Crystal & Symmetry & Case & Method & Remark & Result \\
\hline
amorphous gallium zinc oxide with an atomic Ga:Zn ratio of 2:1 & - & O atom (bonded to 2 Ga and 1 Zn at 1.82 to 2.00 Å), pristine, quenched model 3 & r²SCAN with semicore states & such values missed their lab check; a learned potential made the glass & ¹⁷O NMR quadrupolar coupling parameter C_Q 5.93 MHz \\
bare wurtzite ZnO(10-10) & - & ordered monolayer of the sulfonic acid C6H6O3S (R-SO3H → RSO3* + H*, R = phenyl, H* on a surface anion), coverage 2.39 molecules nm⁻², 2 per surface cell & BEEF-vdW on rev-vdW-DF2 geometries & this kind of calculation missed its lab check; such changes were mostly too negative & coating-induced work function change Δφ from the vacuum level shift under flat-band conditions -0.58 eV \\
α-cristobalite SiO2(101) with a single-silanol density of 4.9 nm⁻² & - & band of the O-C stretch of CH3 bonded to O (2 modes per cell) at the reacting site after the step O-H* + SiPh(OMe)3 → O-SiPh(OMe)2* + MeOH, lateral cell size 1.6 nm² & rev-vdW-DF2 & such values missed their lab check in r2SCAN+rVV10; the product may have lower forms & harmonic freq. (intensity-weighted avg.) 1055 cm^-1 \\
wurtzite AlN & P63mc, hexagonal & O-on-N substitution, total magnetization (μB): 0 for q = +1, 1 for q = 0 & r²SCAN & one charge is never the lowest (negative U); such barriers missed their lab check, and real ones can be far lower & classical activation energy for hole capture at charge 0, from the CC diagram 1.82 eV \\
outward diffusion of H at the Mo(111) surface & - & the most weakly bound atom of an adsorbed layer of 9.7 H atoms/nm² (5 per cell), with the others left on the surface, from its most stable site 2.15 to 4.3 Å deep to that up to 2.15 Å deep, no tunneling & BEEF-vdW + harmonic transition-state theory on rescaled rev-vdW-DF2 geometries and vibrations & not checked against measurements & rate constant at 200 °C expressed as log₁₀(k/s⁻¹) 11.7; rate constant at 300 °C expressed as log₁₀(k/s⁻¹) 12.0; rate constant at 400 °C expressed as log₁₀(k/s⁻¹) 12.2 \\
polar orthorhombic (Pca21) Hf0.5Zr0.5O2 with Sr on 6.25% of the cation sites and compensating vacancies on 3.12% of the O sites & - & clamped to the polar phase's (111) plane at -2% biaxial strain, in its own lowest orientation, one quasi-random Hf15Zr15Sr2O62 cell & LDA & not checked against measurements & energy relative to the polar o-phase (Pca2_1) film 0.0 meV per formula unit \\
RuO4(ads) → RuO3(ads) + O(ads) on Ru(10-15) at a Si precoverage of 5.9 nm⁻² & - & simulation cell of 1.35 nm² in the surface plane & harmonic transition-state theory on optB88-vdW//rev-vdW-DF2 & the same calculation in rev-vdW-DF2 missed its lab check on clean surfaces' barriers; the barrier may be far too high, as the top wasn't joined to the reactant; no saddle, as the path falls straight to the products; may be too fast, as any rise to the separated fragments isn't counted & log10 kf(200 °C) in s⁻¹ 8.7; log10 kf(300 °C) in s⁻¹ 9.5; log10 kf(400 °C) in s⁻¹ 10.0; log₁₀ of the surface reaction probability per collision from the gas phase at 300 °C 0.0 \\
amorphous oxide with a metal composition of In:Ga:Zn = 1:1:2 & - & Zn atom (bonded to 3 O; 3.62 Å from the defect) at an O vacancy holding one H (charge +1; as H on metal; the missing O was bonded to 2 Ga and 1 Zn; nearest metals Ga at 1.7 Å, Zn at 2.1 Å, Ga at 2.4 Å, Zn at 3.5 Å and Zn at 3.6 Å) & r²SCAN & not checked against measurements; a learned potential made the glass; without the cell's charged background, about 0.2 eV higher per unit of positive charge; with the core hole its sign may differ & initial-state chemical shift of the Zn 1s binding energy from its mean in the defect-free film 0.61 eV; initial-state contribution to the Zn 1s binding energy shift, referenced to the same atom with no defect present 0.05 eV \\
reaction 2 Ru(Me-amd)2(CO)2(g) + 3 SiH3CH3(g) → Ru2Si3(s) + 4 CH3NCCH2(g) + 3/2 C2H2(g) + 4 HCN(g) + 4 CO(g) + 27/2 H2(g) & - & Me-amd: N,N'-dimethylacetamidinate & r²SCAN+rVV10//rev-vdW-DF2 & this method missed its lab check, putting depositions too far uphill & reaction energy from total electronic energies 22.46 eV; free energy of reaction, ΔGr, at 200 °C and a partial pressure of 1 bar for each gas 5.20 eV; free energy of reaction, ΔGr, at 300 °C and a partial pressure of 1 bar for each gas 2.22 eV; free energy of reaction, ΔGr, at 400 °C and a partial pressure of 1 bar for each gas -0.78 eV \\
amorphous In-Ga-Zn oxide (In:Ga:Zn = 2:3:1) & - & Zn atom (bonded to 5 O; 3.64 Å from the defect) at interstitial H (charge +1; as a hydroxyl; nearest metals Zn at 2.3 Å, Ga at 2.6 Å, In at 2.6 Å, In at 2.7 Å and Ga at 2.9 Å) & HSE06 on r²SCAN geometries & such values missed their lab check; a learned potential made the glass; the sign means little, as η is near 1 & zinc-67 quadrupolar coupling C_Q -6.1 MHz \\
polar orthorhombic (Pca21) ZrO2 with Si on 3.12% of the cation sites and Ti on 3.12% of the cation sites & - & stress-free, one quasi-random Zr30SiTiO64 cell, single domain, axis 1 the long one and 3 along the polarization as counted from fluorite & LDA & not checked against measurements; the polar phase is strongly distorted; functionals disagree widely & piezoelectric strain constant d33 -8.2 pm/V; film piezoelectric modulus d33,f under substrate clamping, along c -8.86 pm/V \\
monoclinic ZrO2 & P21/c & Nb on Zr's site next to a vacancy of O, charge +2, spin 1/2, on the O site with 3 Zr at a mean 2.09 Å, about C1 symmetry, nucleus: Zr with 7 O at 2.05 to 2.28 Å, 3.4 Å from the atom with the most spin & PBEsol on HSE06 geometries & not checked against measurements & ⁹¹Zr nuclear quadrupole coupling constant (NQCC) -30.6 MHz \\
In3AlAs4 & P-43m & Bi on Al's site, an ordered alloy & r²SCAN+rVV10 with HSE06 band edges & spin-orbit coupling matters here, and is left out & donor level (+1/0) above Ev 0.65 eV; donor level (+1/0) below Ec 0.39 eV \\
uncovered (110) surface of GeO2 with the rutile structure & - & ordered monolayer of the alcohol C8H18O (R-OH → RO* + H*, R = octyl, H* on a surface anion) & rev-vdW-DF2 & not checked against measurements; sensitive to the slab's thickness; a small difference, which magnifies errors; at one density or more, protons moved, so the layer isn't quite the equation's product & reaction energy per additional molecule as coverage goes from 2.80 to 3.74 nm⁻² (negative if favourable) -1.8 eV; reaction energy per additional molecule as coverage goes from 3.74 to 4.20 nm⁻² (negative if favourable) -0.7 eV \\
polar o-ZrO2 with 18.8% of the cations replaced by Ho and 4.69% of the O sites left vacant as compensation & - & σ = 0, single SQS configuration, Zr26Ho6O61 & r²SCAN & the polar phase is strongly distorted; a more distorted form of the stress-free polar phase is lower & direction-averaged clamped-strain static permittivity 28.8; εaa(0) at fixed strain, a being the long axis 23.0; ε22(0), electronic plus ionic, at fixed strain 27.2; static dielectric constant parallel to the polarization axis c at constant strain 36.0 \\
cubic Ir & Fm-3m, cubic & solute element Ag at the (111)-oriented free surface, unreconstructed vicinal (332) surface, close-packed B-type steps (triangular microfacet), terrace width 12.5 Å, one Ag atom per 8.1 Å of step length & r²SCAN+rVV10 on rescaled PBEsol geometries & this method missed its lab check & step binding energy (most stable step site vs. most stable terrace site, positive if the step is favored) 0.51 eV; change in step formation energy per unit length when Ag moves from a terrace site to a step site -62 meV/Å; log₁₀ of the step/terrace Boltzmann population ratio per site at 25 °C (lowest-energy site of each, dilute limit) 8.6; log₁₀ of the step/terrace Boltzmann population ratio per site at 200 °C (lowest-energy site of each, dilute limit) 5.4; log₁₀ of the step/terrace Boltzmann population ratio per site at 400 °C (lowest-energy site of each, dilute limit) 3.8 \\